Crystal; Case; Theory; Remark; Result
a bilayer of WSSe (Se-W-S from the bottom) on WSSe (S-W-Se from the bottom) with its upper layer shifted 1/6 of the cell's long diagonal from AbA AbA stacking; under a vertical pressure of 4 GPa, sites lettered from the bottom, anions in capitals, AbA BcB is at 1/3; r²SCAN+rVV10; not checked against measurements; "ΔE (ΔH under pressure) vs. AbA BcB stacking 106.49 meV per unit cell; interlayer separation measured between the facing planes of atoms 3.265 Å; dipole potential step (upper vacuum relative to lower vacuum) -14.9 mV"
bilayer of MoSSe (Se-Mo-S from the bottom) on MoSSe (S-Mo-Se from the bottom) in AbA AbA stacking; 2 GPa out-of-plane compression, bottom-to-top site notation, anions capitalized; rev-vdW-DF2; "not checked against measurements; sensitive to the choice of valence shells"; "ΔE (ΔH under pressure) vs. AbA BcB stacking 132.11 meV per unit cell; interlayer separation measured between the facing planes of atoms 3.564 Å"